Calculated properties

Crystal, Symmetry, System, Theory, Calculated electronic band gap [eV], observed
trigonal Zn₂Cu₂ZrSr, P3̄m1, -, DFT (r2SCAN), 0.00, -
tetragonal GaInBa₆O₁₀, I4̄2m, (001) plane strained biaxially by +1.5%, DFT (LDA), 0.00, -
tetragonal Ru₄MoTi₃, P4/mmm, -, EV93, 0.00, -
ZnAgCu, I4mm, -, DFT (LDA), 0.00, -
orthorhombic Y₄SeS₃Cl₄, Fmm2, -, DFT (r2SCAN), 3.20, -
tetragonal IrLaNaSr₂, P4/mmm, -, hybrid DFT (HSE06), 0.00, -
monoclinic ordered Mg₀.₂₅Cd₀.₇₅Se, C2/m, -, hybrid DFT (HSE06), 0.64, -
trigonal Ga₃AgLa₂, P3m1, -, hybrid DFT (HSE06), 0.00, -
Ag2HgGeSe2Te2, Fmm2, +1.5% uniaxial strain along [100], hybrid DFT (HSE06), 0.40, -
Ba3LaY3O9, R3, -, hybrid DFT (HSE06), 4.89, -
Mg3HgS4, P-43m, -, DFT (r2SCAN), 2.40, -
CuAlS2, P-4m2, at 9 GPa, sX-LDA, 2.80, "CuAlS2 (chalcopyrite, I-42d) at ambient pressure: band gap = 3.5 eV (direct)"
hexagonal RuWHfC, P6̄m2, keeping the TiWRuC lattice, hybrid DFT (HSE06), 0.00, -
tetragonal AuTiZr₂N, P4/mmm, -, hybrid DFT (HSE06), 0.00, -
orthorhombic ordered Ta₀.₅Nb₀.₅Bi, Pmm2, (010) plane strained biaxially by -1%, hybrid DFT (HSE06), 0.00, -
cubic Al₃Ti, -, +0.5% uniaxial deformation along [110], HSE12s, 0.00, "unstrained Al3Ti (phase not stated): band gap = 0 eV (metallic, no gap)"
monoclinic BiAl₂SbTe₄, P2/m, under 3 GPa pressure, HSEsol, 0.00, -
tetragonal Y₄Ca, I4/m, -, hybrid DFT (HSE06), 0.00, -
F, Cmce, at 3 GPa, rVV10, 2.22, -
orthorhombic AlLaO₃, Imma, -, hybrid DFT (HSE06), 5.22, "AlLaO3 (perovskite, R-3c): band gap = 5.6 eV"
cubic SnBr₄, P4̄3m, -, HSE06+D3, 3.64, -
SrCaLa4In2N2, I4/mmm, -, DFT (PBEsol), 0.00, -
monoclinic ZnCdMg₂Te₄, Cm, -, SCAN, 1.77, -
orthorhombic Al₂Ga₂N₃As, Cmm2, -, hybrid DFT (HSE06), 0.27, -